First-principles data

Compound & Space group & Case & Method & Remark & Result \\
\hline
Ga$_{2}$AlBP$_{4}$ & P-42m, no. 111 & - & LDA & without LO-TO splitting & highest optical phonon frequency at Γ 601 cm⁻¹ \\
ZrTiCo2Cu2In2 & P-4m2 & +0.8% biaxial strain in the (110) plane & PBEsol & - & lowest Γ-point phonon frequency excluding acoustic modes (imaginary reported as negative) 61.26 cm⁻¹ \\
Fr$_{2}$MoAgBr$_{6}$ & Fm-3m, no. 225 & - & optB88-vdW & - & atomic volume 32.8 A^3/atom \\
Cs$_{2}$K$_{2}$H$_{3}$Br & Pmmm, no. 47 & - & r²SCAN & - & mean bond length at the K site for 6-fold coordination 3.232 angstrom \\
CV$_{2}$ & P-3m1, no. 164 & +1.8% shear strain between [0001] and [1-100] & PBEsol & - & lowest Γ-point phonon frequency excluding acoustic modes (imaginary reported as negative) 210.8 cm⁻¹ \\
MgZn$_{7}$S$_{7}$Se & P3m1, no. 156 & - & PBEsol & - & calculated energy band gap 1.65 eV \\
Lu$_{2}$ScS$_{4}$ & Cm, no. 8 & - & PBEsol & - & near-Fermi-level density of states (DOS, window half-width ≈ 0.4 eV) 0.260 states/eV per atom; Hill shear modulus 46.75 GPa; modulus of elasticity (Hill average) 113.3 GPa; maximum zone-centre phonon frequency ω$_{max}$ of the modelled cell 350.0 cm⁻¹; ΔH$_{mix}$ relative to Sc$_{3}$S$_{4}$ (C2/m) and Lu$_{3}$S$_{4}$ (C2/m) 2.237 meV/atom; Poisson's ratio (Hill) 0.212 \\
NbMoCo$_{2}$ & Cmmm, no. 65 & - & PBEsol & - & bulk modulus B 252 GPa \\